Simulation summary

GeAsSe (Pnna, #52), Se-site S (SSe) by HSE -> shortest S–Ge separation, defect charge 0 2.23 Å, distance of the S atom from the lattice site, charge 0 0.15 Å